Calculations on the (010) surface of Mg2TiO4 (space group Pnma) with r2SCAN (remark: perhaps lowered by a distortion) yield a surface energy of 1.20 J/m^2. Calculations on the (110) surface of AuAlTe2 (space group I-42d) with r2SCAN+rVV10 yield a surface energy of 0.32 J/m^2. With r2SCAN, we obtain for the (11-26) surface of Ta4MnAl7 (space group R-3m) a surface energy of 2.04 J/m^2. With r2SCAN, we obtain for the (105) surface of tetragonal RuV2 (space group I4/mmm) a surface energy of 3.17 J/m^2. Calculations on the (012) surface of monoclinic TaGaCa2O6 (space group P21/c) with r2SCAN yield a surface energy of 1.55 J/m^2. Calculations on the (105) surface of Zr2TiN (space group Immm) with r2SCAN yield a surface energy of 1.90 J/m^2. Calculations on the (110) surface of FeSb8(BF4)7F36 (space group Cm) with r2SCAN+rVV10 yield a surface energy of 0.12 J/m^2. With r2SCAN, we obtain for the (103) surface of tetragonal Ni2WTa3N (space group P4mm) (without spin polarization) a surface energy of 2.79 J/m^2. With r2SCAN+rVV10, we obtain for the (011) surface of OsInGa2 (space group Pmn21) (remark: may be polar) a surface energy of 1.60 J/m^2. Calculations on the (01-11) surface of trigonal Be2CaAs2 (space group P-3m1) with r2SCAN+rVV10 yield a surface energy of 0.61 J/m^2. Calculations on the (110) surface of tetragonal GaInMgS4 (space group P4122) with r2SCAN+rVV10 yield a surface energy of 0.65 J/m^2. Calculations on the (102) surface of tetragonal Ga2MgSiAs4 (space group I-42m) with r2SCAN+rVV10 yield a surface energy of 0.84 J/m^2.